Computed values

clean Mo(110) surface, surface Mo atom (bonded to 10 Mo, and to Cl of the adsorbate; 0.1 Å above the adsorbate-free surface's top heavy atom; one of 4 alike) beside intact adsorbed Si2Cl6, 0.89 nm⁻² coverage
functional: r2SCAN on r2SCAN+rVV10 geometries
remark: at best metastable, as a reacted form is lower
Bader charge of Mo (ground state): 0.06 e
Bader charge of Mo (with the core hole, counting its charge): -0.38 e